Relaxed structures from a DFT study of the etch step (*O)SiF3 + Cl2(g) → *OCl + SiClF3(g) (Cl2 breaking the last Si-O back bond; once the site has reacted with 2 HF) on amorphous SiO2 with 4.1 F per nm²

They can include metastable forms and reference structures, such as a clean host or a free molecule. Learned potentials proposed many of the starting structures, and made any amorphous part.

A slab (F7H7O54Si29), relaxed in r2SCAN+rVV10 with the first 34 atoms held:
97
Lattice="12.0481 0 0 -0.1842 12.0409 0 0 0 22.5" pbc="T T F"
H 6.495 8.504 6
H 1.397 2.37 6.221
H 5.891 4.253 6.189
H 11.44 11.547 6.236
O 0.269 11.591 6.618
O 0.771 2.226 6.933
O 8.161 3.645 7.092
H 10.633 4.226 7.212
Si 6.606 3.958 7.436
Si 6.571 8.685 7.449
Si 0.771 0.764 7.654
O 7.192 10.182 7.744
H 2.94 4.14 7.884
Si 9.444 3.98 8.027
O 5.941 2.668 8.148
O 7.549 7.546 8.092
O 5.076 8.57 8.086
O 2.237 0.405 8.21
O 6.488 5.182 8.481
O 9.145 0.083 8.704
O 11.695 0.874 8.784
O 9.067 5.368 8.81
O 3.884 10.753 8.875
O 9.703 2.679 8.951
Si 7.654 6.183 8.968
Si 7.948 10.878 9.001
Si 3.326 0.06 9.347
Si 10.2 1.178 9.301
Si 4.285 9.267 9.312
O 8.806 9.659 9.647
O 2.968 8.441 9.835
O 6.863 11.426 10.101
O 5.329 9.28 10.562
O 2.308 11.819 10.685
Si 2.958 4.268 9.353
O 2.984 5.865 9.498
Si 5.347 2.511 9.638
O 4.483 1.146 9.66
O 4.33 3.702 10.006
O 1.726 3.577 10.178
O 7.332 6.469 10.524
O 6.621 2.63 10.627
Si 2.865 7.022 10.589
O 10.256 1.048 10.905
Si 9.233 9.515 11.213
O 1.448 6.795 11.343
O 10.767 9.92 11.426
O 4.162 7.04 11.576
Si 1.283 3.251 11.719
Si 7.13 11.547 11.707
O 11.719 3.081 11.766
O 8.998 8.022 11.763
O 9.043 3.154 11.885
Si 4.991 8.406 11.925
Si 10.381 2.208 12.04
Si 7.542 2.539 11.95
Si 7.681 7.107 11.959
Si 2.036 0.273 12.144
O 8.29 10.503 12.082
O 7.784 0.964 12.193
O 2.024 1.895 12.232
O 0.345 11.79 12.299
O 6.429 7.982 12.525
O 1.696 4.529 12.653
Si 11.606 10.444 12.699
O 5.869 11.287 12.705
Si 1.219 6.075 12.782
O 4.028 9.245 12.907
O 8.012 5.961 13.037
O 0.571 9.243 13.084
O 6.722 3.19 13.179
O 11.734 6.116 13.34
O 2.775 11.595 13.267
O 10.424 1.514 13.483
O 2.012 7.061 13.82
F 4.255 2.936 13.914
O 10.65 10.915 13.921
Si 3.41 10.281 13.985
Si 5.743 2.69 14.347
Si 1.263 8.435 14.314
Si 5.852 11.611 14.304
Si 10.748 0.369 14.581
O 5.959 1.13 14.649
Si 8.454 5.805 14.572
F 8.841 4.308 14.835
Si 11.312 6.555 14.86
O 9.718 6.743 14.924
O 2.353 9.466 14.915
O 4.607 10.82 14.932
F 7.183 11.058 14.957
F 0.123 0.72 15.171
O 0.054 7.917 15.276
F 7.268 6.204 15.51
F 6.013 3.516 15.644
H 8.729 11.886 15.73
O 9.697 0.399 15.787
F 11.733 5.41 15.851

A slab (F8H8O54Si29), relaxed in r2SCAN+rVV10 with the first 34 atoms held:
99
Lattice="12.0481 0 0 -0.1842 12.0409 0 0 0 22.5" pbc="T T F"
H 6.495 8.504 6
H 1.397 2.37 6.221
H 5.891 4.253 6.189
H 11.44 11.547 6.236
O 0.269 11.591 6.618
O 0.771 2.226 6.933
O 8.161 3.645 7.092
H 10.633 4.226 7.212
Si 6.606 3.958 7.436
Si 6.571 8.685 7.449
Si 0.771 0.764 7.654
O 7.192 10.182 7.744
H 2.94 4.14 7.884
Si 9.444 3.98 8.027
O 5.941 2.668 8.148
O 7.549 7.546 8.092
O 5.076 8.57 8.086
O 2.237 0.405 8.21
O 6.488 5.182 8.481
O 9.145 0.083 8.704
O 11.695 0.874 8.784
O 9.067 5.368 8.81
O 3.884 10.753 8.875
O 9.703 2.679 8.951
Si 7.654 6.183 8.968
Si 7.948 10.878 9.001
Si 3.326 0.06 9.347
Si 10.2 1.178 9.301
Si 4.285 9.267 9.312
O 8.806 9.659 9.647
O 2.968 8.441 9.835
O 6.863 11.426 10.101
O 5.329 9.28 10.562
O 2.308 11.819 10.685
Si 2.941 4.274 9.352
O 2.98 5.87 9.502
Si 5.336 2.517 9.637
O 4.483 1.146 9.657
O 4.306 3.696 10.006
O 1.7 3.594 10.177
O 7.348 6.482 10.524
O 6.591 2.67 10.645
Si 2.872 7.026 10.597
O 10.257 1.044 10.904
Si 9.274 9.531 11.198
O 1.462 6.795 11.362
O 10.829 9.886 11.378
O 4.17 7.05 11.579
Si 1.266 3.258 11.718
Si 7.156 11.546 11.709
O 11.702 3.084 11.784
O 9.005 8.053 11.774
O 9.034 3.151 11.876
Si 4.998 8.415 11.931
Si 10.365 2.207 12.034
Si 7.523 2.558 11.959
Si 7.695 7.126 11.957
Si 2.043 0.281 12.143
O 8.401 10.585 12.052
O 7.742 0.985 12.175
O 2.007 1.902 12.222
O 0.347 11.797 12.308
O 6.438 7.986 12.527
O 1.687 4.523 12.664
Si 11.651 10.415 12.659
O 5.973 11.163 12.75
Si 1.236 6.077 12.8
O 4.038 9.255 12.916
O 8.05 5.974 13.024
O 0.631 9.235 13.052
O 6.776 3.26 13.204
O 2.767 11.6 13.266
O 11.749 6.13 13.359
O 10.402 1.488 13.475
F 4.48 2.102 13.61
F 4.626 4.628 13.579
O 2.032 7.056 13.843
O 10.666 10.842 13.88
Si 5.389 3.323 13.997
Si 3.435 10.311 13.988
Si 1.301 8.448 14.311
Si 6.065 11.293 14.385
Si 10.623 0.282 14.514
Si 8.555 5.729 14.521
F 9.106 4.262 14.654
O 6.643 0.712 14.921
Si 11.336 6.589 14.873
O 9.735 6.75 14.94
O 2.375 9.487 14.918
F 7.154 10.252 14.892
O 4.622 10.851 14.936
H 7.581 0.841 15.145
O 0.066 7.966 15.263
F 11.907 0.637 15.356
O 9.315 0.217 15.474
F 5.613 3.381 15.537
F 7.354 5.892 15.512
H 8.883 11.377 15.776
F 11.774 5.469 15.886

A slab (F8H8O54Si29), relaxed in r2SCAN+rVV10 with the first 34 atoms held:
99
Lattice="12.0481 0 0 -0.1842 12.0409 0 0 0 22.5" pbc="T T F"
H 6.495 8.504 6
H 1.397 2.37 6.221
H 5.891 4.253 6.189
H 11.44 11.547 6.236
O 0.269 11.591 6.618
O 0.771 2.226 6.933
O 8.161 3.645 7.092
H 10.633 4.226 7.212
Si 6.606 3.958 7.436
Si 6.571 8.685 7.449
Si 0.771 0.764 7.654
O 7.192 10.182 7.744
H 2.94 4.14 7.884
Si 9.444 3.98 8.027
O 5.941 2.668 8.148
O 7.549 7.546 8.092
O 5.076 8.57 8.086
O 2.237 0.405 8.21
O 6.488 5.182 8.481
O 9.145 0.083 8.704
O 11.695 0.874 8.784
O 9.067 5.368 8.81
O 3.884 10.753 8.875
O 9.703 2.679 8.951
Si 7.654 6.183 8.968
Si 7.948 10.878 9.001
Si 3.326 0.06 9.347
Si 10.2 1.178 9.301
Si 4.285 9.267 9.312
O 8.806 9.659 9.647
O 2.968 8.441 9.835
O 6.863 11.426 10.101
O 5.329 9.28 10.562
O 2.308 11.819 10.685
Si 2.943 4.272 9.351
O 2.969 5.869 9.498
Si 5.338 2.52 9.636
O 4.482 1.15 9.661
O 4.318 3.71 9.998
O 1.715 3.579 10.18
O 7.36 6.456 10.537
O 6.604 2.68 10.631
Si 2.857 7.025 10.592
O 10.249 1.034 10.903
Si 9.278 9.533 11.198
O 1.441 6.802 11.348
O 10.827 9.887 11.393
O 4.157 7.04 11.577
Si 1.271 3.249 11.719
Si 7.157 11.54 11.71
O 11.709 3.069 11.769
O 9.001 8.054 11.765
Si 7.538 2.555 11.939
O 9.05 3.14 11.888
Si 4.984 8.41 11.922
Si 10.38 2.186 12.044
Si 7.69 7.134 11.961
O 8.402 10.587 12.05
Si 2.043 0.271 12.149
O 7.713 0.984 12.18
O 2.006 1.892 12.232
O 0.359 11.774 12.311
O 6.425 7.994 12.507
O 1.67 4.532 12.655
Si 11.626 10.42 12.692
Si 1.211 6.085 12.787
O 5.985 11.142 12.761
O 4.023 9.253 12.903
O 8.022 6.043 13.105
O 0.59 9.225 13.092
F 4.197 3.244 13.178
O 6.784 3.258 13.181
O 2.796 11.614 13.274
O 11.729 6.14 13.353
O 10.416 1.481 13.481
O 2.028 7.054 13.823
O 10.644 10.877 13.894
Si 5.476 3.61 13.998
Si 3.43 10.3 13.989
Si 1.29 8.432 14.327
F 5.414 5.121 14.384
Si 6.126 11.074 14.392
Si 10.715 0.32 14.579
Si 8.306 6.14 14.687
F 7.117 9.915 14.758
Si 11.331 6.562 14.883
O 2.371 9.478 14.916
O 4.638 10.799 14.942
O 9.749 6.772 14.991
O 6.957 0.353 15.068
F 0.087 0.635 15.198
H 6.401 1.093 15.335
F 5.44 2.755 15.324
F 8.215 4.684 15.276
O 0.095 7.91 15.303
F 7.241 7.024 15.412
H 8.704 0.362 15.582
O 9.656 0.341 15.767
F 11.754 5.395 15.848

A slab (F8H8O54Si29), relaxed in r2SCAN+rVV10 with the first 34 atoms held:
99
Lattice="12.0481 0 0 -0.1842 12.0409 0 0 0 22.5" pbc="T T F"
H 6.495 8.504 6
H 1.397 2.37 6.221
H 5.891 4.253 6.189
H 11.44 11.547 6.236
O 0.269 11.591 6.618
O 0.771 2.226 6.933
O 8.161 3.645 7.092
H 10.633 4.226 7.212
Si 6.606 3.958 7.436
Si 6.571 8.685 7.449
Si 0.771 0.764 7.654
O 7.192 10.182 7.744
H 2.94 4.14 7.884
Si 9.444 3.98 8.027
O 5.941 2.668 8.148
O 7.549 7.546 8.092
O 5.076 8.57 8.086
O 2.237 0.405 8.21
O 6.488 5.182 8.481
O 9.145 0.083 8.704
O 11.695 0.874 8.784
O 9.067 5.368 8.81
O 3.884 10.753 8.875
O 9.703 2.679 8.951
Si 7.654 6.183 8.968
Si 7.948 10.878 9.001
Si 3.326 0.06 9.347
Si 10.2 1.178 9.301
Si 4.285 9.267 9.312
O 8.806 9.659 9.647
O 2.968 8.441 9.835
O 6.863 11.426 10.101
O 5.329 9.28 10.562
O 2.308 11.819 10.685
Si 2.937 4.273 9.351
O 2.97 5.869 9.5
Si 5.334 2.52 9.635
O 4.484 1.147 9.657
O 4.305 3.701 10.007
O 1.701 3.587 10.176
O 7.349 6.483 10.523
O 6.591 2.689 10.639
Si 2.861 7.026 10.594
O 10.253 1.035 10.902
Si 9.276 9.538 11.2
O 1.45 6.796 11.359
O 10.827 9.891 11.388
O 4.159 7.044 11.577
Si 1.267 3.253 11.718
Si 7.157 11.55 11.708
O 11.707 3.076 11.779
O 8.998 8.063 11.778
Si 7.538 2.57 11.939
O 9.049 3.142 11.853
Si 4.993 8.407 11.926
Si 10.376 2.19 12.04
Si 7.696 7.126 11.957
O 8.407 10.603 12.048
Si 2.04 0.277 12.145
O 7.698 0.996 12.185
O 2.011 1.9 12.226
O 0.349 11.795 12.299
O 6.428 7.971 12.524
O 1.693 4.524 12.659
Si 11.63 10.432 12.68
Si 1.227 6.077 12.798
O 5.988 11.14 12.758
O 4.038 9.251 12.916
O 8.057 5.969 13.013
O 0.609 9.243 13.068
O 6.805 3.311 13.186
O 2.773 11.599 13.27
F 4.528 2.117 13.353
O 11.743 6.117 13.363
O 10.402 1.475 13.472
F 4.656 4.629 13.845
O 2.02 7.06 13.838
O 10.653 10.875 13.891
Si 5.411 3.269 13.952
Si 3.42 10.299 13.988
Si 1.278 8.446 14.316
Si 6.1 11.103 14.387
F 9.244 4.21 14.513
Si 8.603 5.645 14.48
Si 10.693 0.317 14.571
F 7.096 9.956 14.785
Si 11.334 6.567 14.884
O 2.364 9.478 14.92
O 4.62 10.817 14.945
O 6.893 0.425 15.025
O 9.729 6.698 14.959
F 0.046 0.643 15.224
O 0.055 7.948 15.272
H 8.661 0.399 15.524
F 5.621 2.932 15.474
F 7.398 5.641 15.484
H 6.337 1.002 15.557
O 9.603 0.319 15.734
F 11.798 5.448 15.887

A slab (F8H8O54Si29), relaxed in r2SCAN+rVV10 with the first 34 atoms held:
99
Lattice="12.0481 0 0 -0.1842 12.0409 0 0 0 25" pbc="T T F"
H 6.495 8.504 6
H 1.397 2.37 6.221
H 5.891 4.253 6.189
H 11.44 11.547 6.235
O 0.269 11.591 6.618
O 0.771 2.226 6.933
O 8.161 3.645 7.092
H 10.633 4.226 7.212
Si 6.606 3.958 7.436
Si 6.571 8.685 7.449
Si 0.771 0.764 7.654
O 7.192 10.182 7.744
H 2.94 4.14 7.884
Si 9.444 3.98 8.027
O 5.941 2.668 8.148
O 7.549 7.546 8.092
O 5.076 8.57 8.086
O 2.237 0.405 8.21
O 6.488 5.182 8.481
O 9.145 0.083 8.704
O 11.695 0.874 8.784
O 9.067 5.368 8.81
O 3.884 10.753 8.875
O 9.703 2.679 8.951
Si 7.654 6.183 8.968
Si 7.948 10.878 9.001
Si 3.326 0.06 9.347
Si 10.2 1.178 9.301
Si 4.285 9.267 9.312
O 8.806 9.659 9.647
O 2.968 8.441 9.835
O 6.863 11.426 10.101
O 5.329 9.28 10.562
O 2.308 11.819 10.685
Si 2.94 4.274 9.352
O 2.98 5.87 9.502
Si 5.336 2.517 9.637
O 4.483 1.146 9.657
O 4.306 3.697 10.006
O 1.701 3.593 10.178
O 7.348 6.482 10.524
O 6.59 2.67 10.645
Si 2.872 7.026 10.597
O 10.257 1.044 10.904
Si 9.274 9.531 11.198
O 1.461 6.796 11.362
O 10.829 9.886 11.378
O 4.17 7.05 11.578
Si 1.266 3.258 11.718
Si 7.155 11.546 11.709
O 11.702 3.083 11.784
O 9.006 8.053 11.774
O 9.034 3.151 11.876
Si 4.998 8.415 11.931
Si 10.365 2.207 12.034
Si 7.523 2.558 11.959
Si 7.695 7.126 11.957
Si 2.043 0.281 12.143
O 8.4 10.585 12.052
O 7.741 0.985 12.175
O 2.008 1.902 12.223
O 0.347 11.797 12.308
O 6.438 7.986 12.527
O 1.685 4.523 12.665
Si 11.651 10.415 12.66
Si 1.236 6.078 12.8
O 5.973 11.163 12.75
O 4.039 9.255 12.917
O 8.049 5.973 13.023
O 0.631 9.236 13.052
O 6.776 3.261 13.204
O 2.767 11.599 13.265
O 11.749 6.13 13.358
O 10.4 1.489 13.476
F 4.488 2.088 13.606
F 4.616 4.614 13.576
O 2.032 7.056 13.844
O 10.666 10.842 13.881
Si 5.388 3.314 13.995
Si 3.436 10.311 13.989
Si 1.301 8.448 14.311
Si 6.067 11.291 14.385
Si 10.626 0.283 14.514
Si 8.556 5.727 14.52
F 9.112 4.262 14.65
O 6.648 0.709 14.922
Si 11.335 6.59 14.872
O 9.734 6.75 14.939
O 2.376 9.487 14.918
F 7.154 10.249 14.891
O 4.622 10.851 14.936
H 7.586 0.836 15.146
O 0.066 7.965 15.263
F 11.914 0.637 15.351
O 9.32 0.221 15.479
F 5.609 3.374 15.536
F 7.355 5.885 15.511
H 8.897 11.384 15.796
F 11.773 5.468 15.884

A slab (Cl2F8H8O54Si29), relaxed in r2SCAN+rVV10 with the first 34 atoms held:
101
Lattice="12.0481 0 0 -0.1842 12.0409 0 0 0 25" pbc="T T F"
H 6.495 8.504 6
H 1.397 2.37 6.221
H 5.891 4.253 6.189
H 11.44 11.547 6.235
O 0.269 11.591 6.618
O 0.771 2.226 6.933
O 8.161 3.645 7.092
H 10.633 4.226 7.212
Si 6.606 3.958 7.436
Si 6.571 8.685 7.449
Si 0.771 0.764 7.654
O 7.192 10.182 7.744
H 2.94 4.14 7.884
Si 9.444 3.98 8.027
O 5.941 2.668 8.148
O 7.549 7.546 8.092
O 5.076 8.57 8.086
O 2.237 0.405 8.21
O 6.488 5.182 8.481
O 9.145 0.083 8.704
O 11.695 0.874 8.784
O 9.067 5.368 8.81
O 3.884 10.753 8.875
O 9.703 2.679 8.951
Si 7.654 6.183 8.968
Si 7.948 10.878 9.001
Si 3.326 0.06 9.347
Si 10.2 1.178 9.301
Si 4.285 9.267 9.312
O 8.806 9.659 9.647
O 2.968 8.441 9.835
O 6.863 11.426 10.101
O 5.329 9.28 10.562
O 2.308 11.819 10.685
Si 2.938 4.274 9.352
O 2.977 5.87 9.5
Si 5.335 2.518 9.638
O 4.483 1.146 9.656
O 4.304 3.698 10.004
O 1.699 3.594 10.178
O 7.345 6.487 10.522
Si 2.872 7.026 10.596
O 6.582 2.673 10.655
O 10.258 1.04 10.904
Si 9.275 9.531 11.197
O 1.462 6.794 11.362
O 10.83 9.884 11.373
O 4.171 7.048 11.576
Si 1.263 3.257 11.718
Si 7.154 11.544 11.71
O 11.7 3.082 11.785
O 9.005 8.054 11.774
O 9.035 3.146 11.866
Si 4.997 8.414 11.93
Si 10.365 2.202 12.035
Si 7.524 2.557 11.962
Si 7.694 7.128 11.956
Si 2.041 0.28 12.143
O 8.401 10.586 12.053
O 7.737 0.983 12.178
O 2.004 1.901 12.223
O 0.346 11.795 12.304
O 6.437 7.986 12.528
O 1.685 4.521 12.665
Si 11.654 10.411 12.654
Si 1.235 6.076 12.8
O 5.972 11.158 12.75
O 4.034 9.252 12.914
O 8.05 5.972 13.013
O 0.635 9.231 13.044
O 6.795 3.262 13.22
O 2.764 11.598 13.266
O 11.748 6.129 13.356
O 10.401 1.48 13.475
F 4.498 2.082 13.511
F 4.619 4.612 13.532
O 2.03 7.053 13.845
O 10.671 10.833 13.877
Si 5.375 3.306 13.957
Si 3.43 10.308 13.986
Si 1.297 8.446 14.308
Si 6.058 11.292 14.385
Si 10.612 0.271 14.514
F 9.246 4.238 14.515
Si 8.601 5.671 14.483
O 6.621 0.715 14.92
Si 11.338 6.585 14.873
O 9.734 6.728 14.944
O 2.37 9.485 14.917
F 7.148 10.254 14.897
O 4.616 10.844 14.936
H 7.55 0.859 15.169
O 0.058 7.968 15.257
F 11.887 0.63 15.37
O 9.294 0.179 15.453
F 5.516 3.337 15.511
F 7.408 5.709 15.496
H 8.845 11.329 15.707
F 11.799 5.471 15.884
Cl 8.055 2.815 17.16
Cl 10.032 2.864 17.399

A slab (Cl2F8H8O54Si29), relaxed in r2SCAN+rVV10 with the first 34 atoms held:
101
Lattice="12.0481 0 0 -0.1842 12.0409 0 0 0 25" pbc="T T F"
H 6.495 8.504 6
H 1.397 2.37 6.221
H 5.891 4.253 6.189
H 11.44 11.547 6.235
O 0.269 11.591 6.618
O 0.771 2.226 6.933
O 8.161 3.645 7.092
H 10.633 4.226 7.212
Si 6.606 3.958 7.436
Si 6.571 8.685 7.449
Si 0.771 0.764 7.654
O 7.192 10.182 7.744
H 2.94 4.14 7.884
Si 9.444 3.98 8.027
O 5.941 2.668 8.148
O 7.549 7.546 8.092
O 5.076 8.57 8.086
O 2.237 0.405 8.21
O 6.488 5.182 8.481
O 9.145 0.083 8.704
O 11.695 0.874 8.784
O 9.067 5.368 8.81
O 3.884 10.753 8.875
O 9.703 2.679 8.951
Si 7.654 6.183 8.968
Si 7.948 10.878 9.001
Si 3.326 0.06 9.347
Si 10.2 1.178 9.301
Si 4.285 9.267 9.312
O 8.806 9.659 9.647
O 2.968 8.441 9.835
O 6.863 11.426 10.101
O 5.329 9.28 10.562
O 2.308 11.819 10.685
Si 2.939 4.275 9.351
O 2.97 5.871 9.502
Si 5.335 2.52 9.638
O 4.482 1.148 9.657
O 4.306 3.701 10.003
O 1.702 3.59 10.177
O 7.348 6.481 10.523
Si 2.867 7.027 10.597
O 6.58 2.683 10.657
O 10.258 1.043 10.904
Si 9.273 9.533 11.199
O 1.454 6.803 11.363
O 10.824 9.894 11.393
O 4.165 7.047 11.578
Si 1.27 3.259 11.719
Si 7.15 11.54 11.71
O 11.706 3.084 11.779
O 9.004 8.054 11.772
O 9.034 3.149 11.868
Si 4.995 8.413 11.929
Si 10.368 2.21 12.029
Si 7.525 2.554 11.961
Si 7.695 7.126 11.955
Si 2.045 0.281 12.145
O 8.404 10.59 12.052
O 7.729 0.982 12.17
O 2.018 1.906 12.23
O 0.346 11.807 12.307
O 6.432 7.975 12.523
O 1.683 4.529 12.663
Si 11.636 10.434 12.675
O 5.975 11.134 12.745
Si 1.231 6.084 12.801
O 4.033 9.249 12.917
O 8.055 5.97 13.015
O 0.608 9.25 13.079
O 6.794 3.247 13.229
O 2.761 11.593 13.269
O 11.747 6.131 13.369
O 10.408 1.498 13.472
F 4.602 1.905 13.593
F 4.539 4.442 13.637
O 2.027 7.066 13.842
O 10.657 10.889 13.895
Si 5.402 3.19 14.011
Si 3.44 10.311 13.992
Si 1.295 8.455 14.321
Si 6.117 11.148 14.385
Si 10.716 0.332 14.536
Si 8.592 5.689 14.492
F 9.223 4.248 14.558
F 7.082 9.967 14.795
Si 11.336 6.589 14.884
O 2.377 9.488 14.924
O 4.631 10.845 14.934
O 6.855 0.492 14.973
O 9.733 6.737 14.951
H 7.793 0.506 15.245
F 0.029 0.697 15.253
O 0.071 7.959 15.281
F 7.394 5.743 15.5
F 5.599 3.205 15.561
O 9.538 0.286 15.655
F 11.777 5.464 15.895
H 9.689 0.831 16.437
Cl 7.965 2.912 17.217
Cl 9.909 2.889 17.673

A slab (Cl2F8H8O54Si29), relaxed in r2SCAN+rVV10 with the first 34 atoms held:
101
Lattice="12.0481 0 0 -0.1842 12.0409 0 0 0 25" pbc="T T F"
H 6.495 8.504 6
H 1.397 2.37 6.221
H 5.891 4.253 6.189
H 11.44 11.547 6.235
O 0.269 11.591 6.618
O 0.771 2.226 6.933
O 8.161 3.645 7.092
H 10.633 4.226 7.212
Si 6.606 3.958 7.436
Si 6.571 8.685 7.449
Si 0.771 0.764 7.654
O 7.192 10.182 7.744
H 2.94 4.14 7.884
Si 9.444 3.98 8.027
O 5.941 2.668 8.148
O 7.549 7.546 8.092
O 5.076 8.57 8.086
O 2.237 0.405 8.21
O 6.488 5.182 8.481
O 9.145 0.083 8.704
O 11.695 0.874 8.784
O 9.067 5.368 8.81
O 3.884 10.753 8.875
O 9.703 2.679 8.951
Si 7.654 6.183 8.968
Si 7.948 10.878 9.001
Si 3.326 0.06 9.347
Si 10.2 1.178 9.301
Si 4.285 9.267 9.312
O 8.806 9.659 9.647
O 2.968 8.441 9.835
O 6.863 11.426 10.101
O 5.329 9.28 10.562
O 2.308 11.819 10.685
Si 2.932 4.271 9.352
O 2.965 5.868 9.499
Si 5.332 2.522 9.635
O 4.484 1.147 9.659
O 4.301 3.7 10.007
O 1.697 3.584 10.179
O 7.352 6.488 10.522
O 6.592 2.696 10.634
Si 2.86 7.025 10.594
O 10.25 1.031 10.903
Si 9.284 9.545 11.197
O 1.451 6.796 11.361
O 10.839 9.887 11.377
O 4.16 7.041 11.575
Si 1.269 3.249 11.723
Si 7.16 11.549 11.709
O 11.709 3.06 11.796
O 8.999 8.074 11.78
Si 7.531 2.573 11.939
O 9.046 3.132 11.858
Si 4.994 8.405 11.924
Si 10.372 2.181 12.047
Si 7.7 7.132 11.956
O 8.429 10.622 12.043
Si 2.048 0.278 12.147
O 7.673 0.999 12.192
O 2.024 1.901 12.229
O 0.355 11.795 12.303
O 6.428 7.97 12.522
O 1.692 4.523 12.66
Si 11.646 10.422 12.669
Si 1.226 6.076 12.8
O 6.005 11.11 12.763
O 4.038 9.246 12.916
O 8.069 5.976 13.006
O 0.627 9.238 13.056
O 6.794 3.32 13.18
O 2.78 11.597 13.27
F 4.556 2.068 13.441
O 11.742 6.121 13.36
O 10.386 1.454 13.477
O 2.023 7.054 13.842
O 10.671 10.857 13.887
Si 5.446 3.227 14.019
F 4.654 4.569 13.991
Si 3.425 10.296 13.989
Si 1.285 8.443 14.314
Si 6.12 11.043 14.391
F 9.261 4.215 14.473
Si 8.609 5.644 14.475
Si 10.719 0.297 14.562
F 7.074 9.853 14.768
Si 11.336 6.568 14.884
O 2.367 9.478 14.92
O 4.629 10.809 14.944
O 9.731 6.697 14.965
O 6.985 0.313 15.061
F 0.068 0.646 15.207
O 0.054 7.953 15.265
H 8.693 0.27 15.54
H 6.46 0.971 15.531
F 5.75 2.844 15.515
F 7.389 5.627 15.459
O 9.644 0.266 15.751
F 11.815 5.449 15.878
Cl 9.484 2.544 17.124
Cl 9.262 4.353 17.964

A slab (Cl2F8H8O54Si29), relaxed in r2SCAN+rVV10 with the first 34 atoms held:
101
Lattice="12.0481 0 0 -0.1842 12.0409 0 0 0 25" pbc="T T F"
H 6.495 8.504 6
H 1.397 2.37 6.221
H 5.891 4.253 6.189
H 11.44 11.547 6.235
O 0.269 11.591 6.618
O 0.771 2.226 6.933
O 8.161 3.645 7.092
H 10.633 4.226 7.212
Si 6.606 3.958 7.436
Si 6.571 8.685 7.449
Si 0.771 0.764 7.654
O 7.192 10.182 7.744
H 2.94 4.14 7.884
Si 9.444 3.98 8.027
O 5.941 2.668 8.148
O 7.549 7.546 8.092
O 5.076 8.57 8.086
O 2.237 0.405 8.21
O 6.488 5.182 8.481
O 9.145 0.083 8.704
O 11.695 0.874 8.784
O 9.067 5.368 8.81
O 3.884 10.753 8.875
O 9.703 2.679 8.951
Si 7.654 6.183 8.968
Si 7.948 10.878 9.001
Si 3.326 0.06 9.347
Si 10.2 1.178 9.301
Si 4.285 9.267 9.312
O 8.806 9.659 9.647
O 2.968 8.441 9.835
O 6.863 11.426 10.101
O 5.329 9.28 10.562
O 2.308 11.819 10.685
Si 2.939 4.274 9.352
O 2.978 5.87 9.5
Si 5.335 2.518 9.638
O 4.483 1.146 9.656
O 4.304 3.697 10.005
O 1.698 3.594 10.177
O 7.345 6.487 10.522
Si 2.871 7.026 10.596
O 6.583 2.673 10.654
O 10.257 1.04 10.904
Si 9.274 9.531 11.197
O 1.461 6.793 11.36
O 10.829 9.886 11.374
O 4.17 7.049 11.576
Si 1.263 3.257 11.717
Si 7.154 11.545 11.709
O 11.7 3.081 11.784
O 9.005 8.054 11.774
O 9.036 3.146 11.868
Si 4.997 8.414 11.93
Si 10.365 2.201 12.037
Si 7.525 2.558 11.961
Si 7.694 7.128 11.956
Si 2.04 0.281 12.142
O 8.399 10.584 12.053
O 7.738 0.983 12.177
O 2.005 1.902 12.222
O 0.345 11.796 12.304
O 6.436 7.986 12.527
O 1.684 4.521 12.664
Si 11.652 10.413 12.655
Si 1.234 6.076 12.799
O 5.97 11.164 12.751
O 4.034 9.253 12.913
O 8.049 5.971 13.013
O 0.634 9.232 13.044
O 6.793 3.262 13.218
O 2.763 11.598 13.266
O 11.747 6.128 13.356
O 10.402 1.48 13.476
F 4.496 2.081 13.499
F 4.614 4.611 13.503
O 2.028 7.054 13.845
Si 5.368 3.309 13.944
O 10.671 10.835 13.878
Si 3.429 10.308 13.986
Si 1.295 8.447 14.308
Si 6.053 11.302 14.384
Si 10.605 0.27 14.517
F 9.222 4.241 14.536
Si 8.591 5.68 14.488
O 6.607 0.728 14.918
Si 11.336 6.586 14.872
O 9.732 6.731 14.942
O 2.37 9.484 14.916
F 7.149 10.272 14.902
O 4.614 10.847 14.936
H 7.534 0.877 15.173
O 0.058 7.967 15.258
O 9.282 0.171 15.45
F 11.872 0.632 15.383
F 5.497 3.352 15.498
F 7.396 5.741 15.498
H 8.8 11.315 15.645
F 11.794 5.469 15.881
Cl 8.023 2.815 17.158
Cl 9.998 2.853 17.42
